First-principles data

[vdW-DF3-opt2] Sc2GeS (P6_3/mmc): formation energy per atom = -1.45 eV/atom
[HSE06] Sr2ScTaO6 (P4/mmm), on the lattice of Ba2ScTaO6: average nearest-neighbor distance = 2.181 angstrom, mean distance between the strontium site and the 12 closest atoms = 2.911 angstrom
[HSE06] NiAs-type AlAs (P63/mmc), +1% uniaxial strain along [0001]: lowest Γ-point phonon frequency excluding acoustic modes (imaginary reported as negative) = 160.1 cm⁻¹
[PBEsol] MgScIrGe (F-43m): stiffness matrix element C44 = 87.66 GPa, Poisson's ratio (Voigt–Reuss–Hill average) = 0.392
[HISS] HfTiPdCu (P4mm): DOS near E_F (about ±0.2 eV) = 0.466 states/eV per atom, Fermi-surface average of v_F = 4.312 10⁵ m/s
[r2SCAN] SrLuCo4Ge4 (Cmmm): formation energy per atom = -0.40 eV/atom
[r2SCAN] Sn2GeSiO8 (C2/m): average volume per atom = 10.2 Å3/atom
[rVV10] ordered W0.75Mo0.25S0.5Se1.5 (P3m1) (remark: without LO-TO splitting): highest Γ-point phonon frequency = 397 cm⁻¹